Calculated properties

crystal & symmetry & case & functional & remark & result \\
\hline
intermetallic WPt3 & P4/mmm, #123 & - & PET-MAD-S 1.6 (machine-learned potential) & - & volume 15 Å³/atom \\
Ba2BrCuO2 & R-3m, #166 & - & vdW-DF2 & - & calculated band gap 2.2 eV \\
strontium yttrium oxide (Sr3Y4O9) & R3, #146 & - & r²SCAN & - & volume 16 Å³/atom \\
Ca2SeSrTe2 & C2/m, #12 & - & GGA-PBEsol & doubtful: it relaxed to a cell whose proportions differ from the given one's by over 8% & volume 31 Å³/atom \\
H2NNa & C2, #5 & - & CAM-B3LYP & - & calculated smallest direct gap 6.390 eV \\
lutetium aluminum silicide (LuAl2Si2) & P-3m1, #164 & under biaxial strain of +0.8% in the (0001) plane & PBEsol+D3 & - & density of states within about 0.2 eV of the Fermi level 0.280 states/eV per atom; energy relative to the unstrained cell 1.002 meV/atom; mean in-plane stress, positive in tension 1.235 GPa \\
intermetallic BaMg2AgGa & I4mm, #107 & - & PET-MAD-S 1.6 (machine-learned potential) & - & energy of formation -0.3 eV/atom \\
magnesium mercury zinc sulfide (MgHg2Zn3S6) & P3m1, #156 & - & HSE & - & lowest optical phonon at the zone centre (negative if imaginary) 23.15 cm⁻¹ \\